crystal  symmetry  case  theory  harmonic average of the effective mass of holes over crystal directions [mₑ]
ZrSnSe$_4$  Cmc2$_1$  2D slab, 1L  DFT-LDA  0.469